crystal  space group  functional  calculated VBM–CBM gap [eV]
Cs<sub>4</sub>PdPtTe<sub>4</sub>  No. 12  HSE  1.4